Calculated properties

PBEsol ΔSCF on r2SCAN+rVV10 geometries run on clean (111) surface of copper, O atom (bonded to H and C) of intact adsorbed ethylene glycol, 1.14 nm⁻² coverage finished: O 1s BE (vs. E_F, one-point calibration to experiment) = 532.50 eV
PBEsol ΔSCF on r2SCAN geometries run on amorphous Ta2O5 between TiN(001) electrodes with 5.2 more O per nm², mean line of the regular O atoms 3 to 5.5 Å from the metal in the amorphous Ta2O5 in a stack (remark: one small model of the interface; the oxide's binding energies are probably too high) finished: O 1s BE (vs. E_F, calibrated to one measured line) = 530.49 eV
r2SCAN ΔSCF on r2SCAN+rVV10 geometries run on hydroxylated anatase TiO2(001) surface (4.7 terminal OH/nm²), surface O atom (bonded to H and 2 Ti, and to Mo of the adsorbate; 1.3 Å below the adsorbate-free surface's top heavy atom) beside the adsorbed product of the step O-H* + MoO2Cl2 → O-MoO2Cl* + HCl, 0.78 nm⁻² coverage (remark: its lab check passed, but had no case like this; the real surface's full reconstruction is left out; the product may have lower forms) finished: oxygen 1s ionisation energy referred to the adsorbate-free surface's vacuum level after calibration against a single measured line = 537.06 eV, XPS chemical shift of O 1s from the substrate component = 1.40 eV, O 1s core-level shift excluding final-state screening, relative to the same line of the substrate = 0.36 eV, final-state relaxation term in BE(O 1s) − BE(substrate O 1s) = 1.04 eV
RPBE ΔSCF on r2SCAN+rVV10 geometries run on p(2×1)-O/Mo(110) (0.5 ML, threefold hollow), O atom (bonded to C, and to 2 Mo of the surface) of intact adsorbed acetone, 0.89 nm⁻² coverage finished: O 1s BE (vs. E_F, one-point calibration to experiment) = 532.53 eV
r2SCAN ΔSCF on r2SCAN+rVV10 geometries run on OH-terminated m-HfO2(001) (7.6 bridging OH nm⁻²), O atom (in C6H17HfN2O; bonded to H and Hf, and to Hf of the surface) of the adsorbed product of the step O-Hf(NEtMe)3* + H2O → O-Hf(NEtMe)2(OH)* + HNEtMe (earlier: Hf(NEtMe)4 binds at O-H and loses NEtMe as HNEtMe), 0.95 nm⁻² coverage (remark: its lab check passed, but had no case like this; the product may have lower forms) finished: oxygen 1s ionisation energy referred to the adsorbate-free surface's vacuum level after calibration against a single measured line = 536.93 eV, XPS chemical shift of O 1s from the substrate component = 1.63 eV, O 1s core-level shift excluding final-state screening, relative to the same line of the substrate = 0.56 eV, final-state relaxation term in BE(O 1s) − BE(substrate O 1s) = 1.07 eV
PBEsol ΔSCF on r2SCAN+rVV10 geometries run on Al2O3 (amorphous, 7.2 surface OH per nm²), surface O atom (bonded to H and 2 Al; donating an H bond to O; 2.5 Å below the adsorbate-free surface's top heavy atom) beside intact adsorbed Si2Cl6, 0.90 nm⁻² coverage (remark: its lab check passed, but had no case like this; one small patch, and a learned potential made the glass; the surface is metastable, as it has a lower form; a bond of the surface opens) finished: oxygen 1s ionisation energy referred to the adsorbate-free surface's vacuum level after calibration against a single measured line = 537.75 eV, XPS chemical shift of O 1s from the substrate component = 1.70 eV
HSE06 ΔSCF on r2SCAN+rVV10 geometries run on (0001)-oriented wurtzite-phase ZnO, surface-hydroxylated to 5.6 bridging OH groups/nm², surface O atom (bonded to H and Zn, and to In of the adsorbate; donating an H bond to O; 0.6 Å above the adsorbate-free surface's top heavy atom) beside the adsorbed product of the step O-InMe2* + H2O → O-InMe(OH)* + CH4 (earlier: InMe3 binds at O-H and loses Me as CH4), 0.92 nm⁻² coverage (remark: its lab check passed, but had no case like this; the slab has an unscreened polarization field; the slab's own field lowers the top's lines by roughly 0.2 eV against the substrate's; the product may have lower forms) finished: oxygen 1s ionisation energy referred to the adsorbate-free surface's vacuum level after calibration against a single measured line = 534.48 eV, XPS chemical shift of O 1s from the substrate component = 1.37 eV
PBEsol ΔSCF on r2SCAN+rVV10 geometries run on α-cristobalite SiO2(101) surface with 2.4 OSi(CH3)3 and 2.4 OH groups per nm², O atom (in C2HF3O2; bonded to C, and to Si of the surface) of reacted CF3COOH (turned into C3H4F3O2 (with CH3 from the slab, on Si)), 0.61 nm⁻² coverage (remark: its lab check passed, but had no case like this; one of several forms of this termination; other products may be lower) finished: oxygen 1s ionisation energy referred to the adsorbate-free surface's vacuum level after calibration against a single measured line = 537.13 eV, XPS chemical shift of O 1s from the substrate component = -0.10 eV